According to r²SCAN, Ge on Y's site next to N on O's site in cubic Y2O3 in Ia-3 (charge -2, on the Y site with 6 O at 2.28 Å) (remark: such values missed their lab check, which had only other elements) has an initial-state Y 3d binding-energy shift from the perfect crystal (one atom 2.6 Å from the defect's centre) of -0.69 eV, an initial-state Y 3d binding-energy shift from the perfect crystal (one atom 2.7 Å from the defect's centre) of -0.78 eV, an initial-state Y 3d binding-energy shift from the perfect crystal (one atom 3.0 Å from the defect's centre) of -0.56 eV, an initial-state Y 3d binding-energy shift from the perfect crystal (one atom 3.6 Å from the defect's centre) of -0.56 eV, an initial-state Y 3d binding-energy shift from the perfect crystal (one atom 3.9 Å from the defect's centre) of -0.69 eV and an initial-state Y 3d binding-energy shift from the perfect crystal (one atom 4.6 Å from the defect's centre) of -0.77 eV.